R3m γ-InSe with 3.12% P_Se (P concentration 5.3×10²⁰ cm⁻³), bulk layered crystal, periodic array of neutral dopants, site beside 3 In (in its layer's lower half, along z), at the undoped r2SCAN+rVV10 lattice, a competing form, moved to the site beside 3 In (in its layer's upper half, along z), site symmetry 3m by r2SCAN+rVV10 (remark: not checked against measurements) => total-energy difference from the preferred dopant configuration with site point group 3m 0.01 eV, average first-shell distance around phosphorus 2.514 Å, displacement of the P atom from its ideal lattice site 0.06 Å
pristine iridium (111) substrate, surface Ir atom (bonded to 9 Ir, and to N of the adsorbate; 0.1 Å above the adsorbate-free surface's top heavy atom; one of 3 alike) beside the adsorbed product of the step Ta(NMe2)5 → Ta(NMe2)4* + NMe2*, at a coverage of 0.98/nm² by r2SCAN on r2SCAN+rVV10 geometries (remark: the product may have lower forms) => Bader atomic charge q(Ir) in the electronic ground state 0.14 e, Bader charge on core-ionised Ir, counting the hole's positive charge -0.02 e, initial-state Ir 4f7/2 CLS range over like atoms (max − min) 0.24 eV
an O vacancy near the interface of amorphous HfO2 on amorphous Al2O3, 5.5 Å into the amorphous HfO2 from interface 1, at a site bonded to 3 Hf by HISS (remark: one site in one model; not converged with the cell's size; a lower structure may be missing; the same calculation in HSE06 missed its lab check) => ε(+2/0) − E_VBM, a-HfO2 5.04 eV
the aqueous cleavage of the In-As bond of In(OH)2(H2O)-AsH2 (a cluster model of InAs) by OH⁻, 3 further explicit waters, etchant at 1 mol/L, hydrolysis by r2SCAN-D4/SMD//B3LYP-D4 (remark: this method missed its lab check; the change with temperature is unreliable; the metal has fewer neighbors than in many solids, so may react far more easily than its film; the metal may hold too few waters; ωB97M-V's barriers on metals are below measured ones) => per-bond log10 TST rate (rate in s⁻¹) for 1 M etchant at T = 80 °C -1.9